Calculated properties

We ran detailed balance with unit sticking on optB88-vdW//rev-vdW-DF2 on SiClI3 on the Mo/Si-terminated (110) surface of tetragonal MoSi2 (remark: the same calculation in rev-vdW-DF2 missed its lab check on binding energies) and found that its log10 of the desorption rate constant in s⁻¹ at 200 °C is -15.5, its log10 of the desorption rate constant in s⁻¹ at 300 °C is -9.8 and its log10 of the desorption rate constant in s⁻¹ at 400 °C is -5.9.